First-principles data

crystal; symmetry; method; elastic modulus c11 [GPa]; elastic modulus c12 [GPa]; elastic modulus c13 [GPa]; elastic modulus c22 [GPa]; elastic modulus c23 [GPa]; elastic modulus c33 [GPa]
VMnP (vanadium manganese phosphide); Pnma; r²SCAN; 336; 160; 77.2; 299; 114; 292